Calculated properties

With rev-vdW-DF2, we obtain for CH3CH(CH3)O on the Si/Ti-terminated C54 TiSi2(131) surface (a < b < c setting) a net Bader charge on the adsorbate of -0.52 e, a work function change on adsorption (one adsorbate per 1.11 nm²) of -0.24 eV and a highest harmonic wavenumber of the adsorbate of 3020 cm-1.
Calculations on the reaction Si-O + NH3 → Si-NH2 + H-O of one molecule with one Si-O bond in amorphous phase of Hf2Si2O5N2 (at one 1.61 Å bond picked for a low product, with the attacked Si bonded to 3 O and 1 N, and the leaving O to 1 Si and 1 Hf at an angle of 97° to the bond) with transition-state theory on r2SCAN+rVV10 (remark: not checked against measurements; a learned potential made the glass; other bonds change too; may be several orders of magnitude too high; the search is unsure in glasses with a metal; the highest of 2 saddles; no tunnelling or back reaction) yield a log10 of the rate per bond in s⁻¹ (in equilibrium with the gas at 1 bar, 25 °C) of -13.8.